{"compound": "B occupying an interstitial site at the coincidence-site-lattice (CSL) interface of tetragonal WSi2(110) and WC-structured TaN(0001) with Ta termination", "system": "minimum-energy interstitial site, 1 solute atom/0.71 nm², supercell matching 4:9 surface cells, rotation θ = 0.2°, ε(TaN) = 3.1%, 2.3%", "method": "r2SCAN", "remark": "not checked against measurements; an idealized interface, with no sites tried inside the TaN", "segregation energy from an interstitial site in bulk WSi2 (negative if bound) [eV]": -2.45}
{"compound": "interstitial B at the (103)[010] symmetric tilt grain boundary in C11b WSi2", "system": "one solute atom per 1.00 nm²", "method": "r2SCAN", "remark": "not checked against measurements", "segregation energy from an interstitial site in bulk WSi2 (negative if bound) (most stable site) [eV]": -1.44}